First-principles data

formula; functional; remark; result
F diffusion along the Σ3 (112)[1-10] symmetric tilt grain boundary in bcc W; RPBE; the same calculation in r2SCAN missed its lab check; "migration barrier of the interstitial F (along [1-10]) 0.95 eV; migration barrier of the interstitial F (along [11-1]) 0.78 eV"
F diffusion along the Σ3 (111)[1-10] symmetric tilt grain boundary in bcc Mo; GGA-PBEsol; the same calculation in r2SCAN missed its lab check; "migration barrier of the interstitial F (along [1-10]) 0.88 eV; migration barrier of the interstitial F (along [11-2]) 0.88 eV"